DFT results

At the r²SCAN level, Pbcn HfO2 with 6.25% Mo on the cation sublattice and 3.12% of the cation sites left vacant for charge compensation (unstressed, disorder represented by a single Hf29Mo2O64 quasirandom cell) (remark: not checked against measurements) shows a relative energy with respect to the ferroelectric Pca2_1 phase of 6.6 meV per formula unit.

According to r²SCAN, Pbcn HfO2 with 12.5% V on the cation sublattice and 3.12% of the cation sites left vacant for charge compensation (unstressed, disorder represented by a single Hf27V4O64 quasirandom cell) (remark: not checked against measurements) has a relative energy with respect to the ferroelectric Pca2_1 phase of -18.0 meV per formula unit.

According to HSE06 on r2SCAN+rVV10 geometries, Lu:ZrO2 in the antipolar Pbca phase, 6.25 cation% Lu, with compensating V_O on 1.56% of O sites (unstressed, disorder represented by a single Zr30Lu2O63 quasirandom cell) (remark: not checked against measurements) has a relative energy with respect to the ferroelectric Pca2_1 phase of -3.6 meV per formula unit.

At the LDA level, tetragonal (P42/nmc) HfO2 with N on 3.12% of the anion sites and compensating vacancies on 1.56% of the O sites (stress-free, Hf32O61N2 cell) (remark: the same calculation in r2SCAN+rVV10 missed its lab check; the tetragonal cell is distorted, and is tetragonal only on average) shows a relative energy with respect to the ferroelectric Pca2_1 phase of 48.4 meV per formula unit.

According to HSE06 on r2SCAN+rVV10 geometries, Ba-doped monoclinic HfO2 (P21/c) with Ba on 9.38% of cation sites and charge-compensating vacancies on 4.69% of O sites (unstressed, disorder represented by a single Hf29Ba3O61 quasirandom cell) (remark: not checked against measurements; a more distorted form of the stress-free polar phase is lower) has a relative energy with respect to the ferroelectric Pca2_1 phase of -68.2 meV per formula unit.

At the PBEsol level, monoclinic (P21/c) Hf0.5Zr0.5O2 with S on 3.12% of the anion sites (unstressed, disorder represented by a single Hf16Zr16O62S2 quasirandom cell) (remark: not checked against measurements) shows a relative energy with respect to the ferroelectric Pca2_1 phase of -61.0 meV per formula unit.

According to LDA, monoclinic (P21/c) Hf0.5Zr0.5O2 with Mn on 9.38% of the cation sites and compensating vacancies on 4.69% of the O sites (stress-free, one quasi-random Zr15Hf14Mn3O61 cell) (remark: not checked against measurements) has a relative energy with respect to the ferroelectric Pca2_1 phase of -33.3 meV per formula unit.

According to HSE06 on r2SCAN+rVV10 geometries, Ge:ZrO2, tetragonal P42/nmc, 3.12% cation-site substitution with 3.12% O-site vacancies that are not charge-compensated (unstressed, disorder represented by a single Zr31GeO62 quasirandom cell) (remark: the same calculation in r2SCAN+rVV10 missed its lab check) has a relative energy with respect to the ferroelectric Pca2_1 phase of 12.1 meV per formula unit.

At the HSE06 on r2SCAN+rVV10 geometries level, monoclinic (P21/c) Hf0.5Zr0.5O2 with La on 3.12% of the cation sites, Ga on 3.12% of the cation sites and compensating vacancies on 1.56% of the O sites (stress-free, one quasi-random Hf15Zr15LaGaO63 cell) (remark: not checked against measurements) shows a relative energy with respect to the ferroelectric Pca2_1 phase of -48.9 meV per formula unit.

At the r2SCAN+rVV10 level, Yb:ZrO2 in the antipolar Pbca phase, 12.5 cation% Yb, with compensating V_O on 3.12% of O sites (unstressed, disorder represented by a single Zr28Yb4O62 quasirandom cell) (remark: not checked against measurements) shows a relative energy with respect to the ferroelectric Pca2_1 phase of -10.8 meV per formula unit.

At the HSE06 on r2SCAN+rVV10 geometries level, Yb-doped monoclinic ZrO2 (P21/c) with Yb on 6.25% of cation sites and charge-compensating vacancies on 1.56% of O sites (unstressed, disorder represented by a single Zr30Yb2O63 quasirandom cell) (remark: not checked against measurements) shows a relative energy with respect to the ferroelectric Pca2_1 phase of -55.5 meV per formula unit.

According to r2SCAN+rVV10, Cd:ZrO2 in the antipolar Pbca phase, 3.12 cation% Cd, with compensating V_O on 1.56% of O sites (unstressed, disorder represented by a single Zr31CdO63 quasirandom cell) (remark: not checked against measurements) has a relative energy with respect to the ferroelectric Pca2_1 phase of -12.2 meV per formula unit.

According to HSE06 on r2SCAN+rVV10 geometries, monoclinic (P21/c) HfO2 with V on 6.25% of the cation sites and N on 3.12% of the anion sites (stress-free, one quasi-random Hf30V2O62N2 cell) (remark: not checked against measurements) has a relative energy with respect to the ferroelectric Pca2_1 phase of -73.7 meV per formula unit.

At the HSE06 on r2SCAN+rVV10 geometries level, Co-doped monoclinic Hf0.5Zr0.5O2 (P21/c) with Co on 6.25% of cation sites and charge-compensating vacancies on 3.12% of O sites (unstressed, disorder represented by a single Hf15Zr15Co2O62 quasirandom cell) (remark: not checked against measurements) shows a relative energy with respect to the ferroelectric Pca2_1 phase of -68.5 meV per formula unit.

According to r2SCAN+rVV10, t-phase Hf0.5Zr0.5O2 (space group P42/nmc) with 6.25 cation% Sn (unstressed, disorder represented by a single Hf15Zr15Sn2O64 quasirandom cell) (remark: this method missed its lab check) has a relative energy with respect to the ferroelectric Pca2_1 phase of 50.3 meV per formula unit.

According to r²SCAN, t-phase Hf0.5Zr0.5O2 (space group P42/nmc) with 12.5 cation% Sn (unstressed, disorder represented by a single Hf14Zr14Sn4O64 quasirandom cell) (remark: the same calculation in r2SCAN+rVV10 missed its lab check) has a relative energy with respect to the ferroelectric Pca2_1 phase of 41.9 meV per formula unit.